Computed values

r2SCAN+rVV10 gives Mo(CO)6 adsorbed on a full inhibitor layer of acetic acid (bound by AcOH + NH2* → C2H3O2* + NH3; 4.3 per nm²), less one molecule per cell, on a-Si3N4 surface bearing 4.3 NH2 groups and 4.3 NH groups per nm² (1.16 nm² cell) (remark: not checked against measurements; one patch of a glass that a learned potential made; the slab has a lower form) an adsorption energy of the intact molecule, negative when bound of -0.63 eV.
DD-RSH-CAM predicts that N on O's site in HfZrO4 (P21) (an ordered alloy, on the 2a site with 2 Zr + 1 Hf + 1 O neighbours at a mean 2.21 Å) (remark: a further charge may be stable; the carriers may be the host's own; a charge may not be stable; this method missed its lab check) has a highest stable charge state of 5 e.
r2SCAN+rVV10 gives the band of the Al-N stretch of NH2 bonded to Al (mixed with the motion of the slab's own bonds; 2 modes per cell) at the reacting site before the step N-H* + Hf(NEtMe)4 → N-Hf(NEtMe)3* + HNEtMe on NH2/H-terminated AlN(10-10) (one NH2 on each surface Al, one H on each surface N) (0.9 nm² cell) a harmonic wave number of the lowest-energy mode in the band of 711 1/cm and a harmonic frequency ω of the band's highest-frequency mode of 717 1/cm.
r2SCAN predicts that cubic aluminum (Al) (Fm-3m, cubic) (in tension along [100], other stresses relaxed) has a volume change at 15% tensile strain of 8.2 % and a volume change at 17.5% tensile strain of 9.8 %.
a collision-limit estimate on PBE0-D3(BJ) predicts that the gas-phase reaction GaMe2(OSiH3) → GaMe2 + OSiH3 (remark: not checked against measurements) has a log10 of the upper-bound first-order rate constant (s⁻¹) in the high-pressure limit at 200 °C of -32.4, a log10 of the upper-bound first-order rate constant (s⁻¹) in the high-pressure limit at 300 °C of -23.5 and a log10 of the upper-bound first-order rate constant (s⁻¹) in the high-pressure limit at 400 °C of -17.3.
B2GP-PLYP-D3(BJ)//ωB97X-D3(BJ) gives the gas-phase dissociative electron attachment e⁻ + Rh(MeCp)(C2H4) → Rh(C2H4)⁻ + MeCp (remark: not checked against measurements) a thermochemical threshold Eth(0 K) of 3.26 eV.
r2SCAN-D4//ωB97X-D3(BJ) gives the gas-phase dissociative ionization e⁻ + SiH2MeCl → SiHMeCl + H⁺ + 2 e⁻ (remark: not checked against measurements) a thermochemical threshold Eth(0 K) of 17.33 eV.
transition-state theory on r2SCAN+rVV10 gives the reaction [CHO2]* + HfCl4 → Cl* + [CHO2]HfCl3 at a full inhibitor layer of HCOOH (bound by HCOOH + OH* → CHO2* + H2O; 4.1 per nm²), less one molecule per cell, on a-SiO2 with an OH site density of 4.1 sites/nm² (1.45 nm² cell, gas at 10 Pa) (remark: not checked against measurements; an unconfirmed saddle; one patch of a glass that a learned potential made; the slab has a lower form; with estimated vibrations) a log₁₀ of the net reaction rate per surface site (s⁻¹) at 150 °C, side reactions ignored of 2.3, a log₁₀ of the net reaction rate per surface site (s⁻¹) at 250 °C, side reactions ignored of 2.6 and a log₁₀ of the net reaction rate per surface site (s⁻¹) at 350 °C, side reactions ignored of 2.1.
ωB97M-V/SMD//B3LYP-D4 with no outer waters gives the aqueous conversion of [Zn(C2H3N3)(H2O)5]²⁺ (octahedral, singlet, ligand bound by 1 ring N, protonated at ring N) to [Zn(C2H3N3)(H2O)4]²⁺ (trigonal bipyramidal, singlet, ligand bound by 1 ring N, protonated at ring N) (balanced by liquid water; ligand, in any protonation state: 1,2,3-triazole) (remark: not checked against measurements) a standard Gibbs free energy change at 25 °C of 9.4 kJ mol⁻¹.
PBEsol on r2SCAN geometries gives Sn on Al's site in TiAl3 (I4/mmm) (the lowest of the inequivalent sites, rich limits set by the pure elements or spontaneous vacancies, ignoring other compounds) (remark: not checked against measurements) a solution energy of Sn under Ti-rich conditions, relative to bulk Sn of -0.29 eV and a solution energy of Sn under Al-rich conditions, relative to bulk Sn of 0.25 eV.
transition-state theory on optB88-vdW//r2SCAN+rVV10 gives the reaction MoCl5 → MoCl4* + Cl* at a full inhibitor layer of pivalic acid (bound by tBuCOOH → C5H9O2* + ½ H2; 3.9 per nm²) on TiN (100), bare (1.78 nm² cell, gas at 10 Pa) (remark: not checked against measurements; an unconfirmed saddle; each molecule is taken to wait as the bound ion; the adsorbed precursor is ionized, so this holds only at about one per cell; the reference layer relaxed to a lower form; with estimated vibrations) an Ea(from adsorbed state, 400 °C) in the Arrhenius rate law of 1.72 eV, a log10[k(400 °C)/s⁻¹] for the adsorbed precursor state reacting of -2.1 and a log10 of the site-normalised forward rate (s⁻¹) at 400 °C, reverse step neglected of -5.0.
PBEsol ΔSCF on HSE06 geometries gives an O atom (bonded to 1 Si at 1.53 Å; 0.0 Å from the defect's centre; 5.4 Å into the amorphous SiO2 from the interface) at an O dangling bond (backed by one Si) (charge -1; 5.5 Å into the amorphous SiO2 from the interface) in a stack of SiO2/Si0.75Ge0.25(001) stack with the Si0.75Ge0.25 coherently strained to silicon (remark: atoms' shifts narrowly missed their lab check; one small model of the interface; the alloy is an ordered stand-in) an oxygen 1s binding energy minus its average over the interior of the amorphous SiO2 lacking the defect of -5.19 eV, an initial-state (IS) core-level shift ΔEIS of O 1s, with the mean binding energy inside the defect-free amorphous SiO2 taken as zero of -4.64 eV and a final-state contribution to the O 1s core-level shift relative to the mean line inside defect-free amorphous SiO2 of -0.55 eV.
RPBE//r2SCAN+rVV10 predicts that the reaction ZrBr* + 3 F* → Zr vacancy + ZrF3Br(g) at a top Zr atom (originally bonded to already come out onto the surface, 6.4 Å from its site, and has 6 F) on m-ZrO2(-111) fluorinated to 18.0 F per nm² (in a rebuilt form of the surface, 1.33 nm² cell) (remark: not checked against measurements; a state may be metastable; the surface has many rebuilt forms, and lower ones may exist; the surface is metastable, as it has a lower form) has an E_des(etch product) of 0.78 eV.
HSE06 on r2SCAN geometries predicts that v(Ta)-mediated Ni(Ta) diffusion in tetragonal Ta4N3 (I4/mmm, tetragonal) (an ordered alloy) (remark: not checked against measurements; a hybrid on so coarse a k-mesh is unreliable in a metal; activation energies built on it missed their lab check) has a migration energy in the (001) plane of 4.66 eV.
HSE06 (relaxed in HSE06) gives the Cl_O defect in a-In-Ga-O (In/Ga = 1/1) (at an O site originally bonded to Ga at 1.84 Å, Ga at 1.86 Å, In at 2.08 Å) (remark: a learned potential made the glass; not checked against measurements; one site in one model; includes a lasting rearrangement of the glass) an O-vacancy filling reaction energy vs. ½Cl2 (q_empty = 0, q_filled = +1, EF at CBM, favorable below zero) of -1.67 eV and an O-vacancy filling reaction energy vs. ½Cl2 (q_empty = +2, q_filled = +1, EF at CBM, favorable below zero) of -0.96 eV.
HSE06 on r2SCAN geometries gives Si-site C impurity at the Frank partial bounding an extrinsic stacking fault in cubic silicon (Si) (Fd-3m, cubic) (Burgers vector 1/3⟨111⟩, line along ⟨110⟩, fault plane (111), core structure: 5/7 ring, with every atom fourfold, one defect per 15.4 Å of line) (remark: the same calculation in r2SCAN missed its lab check) a binding energy to the dislocation (positive = attractive) at a Fermi level 0.19 eV above the VBM of 1.69 eV and a binding energy to the dislocation (positive = attractive) at a Fermi level 0.8 eV above the VBM of 1.69 eV.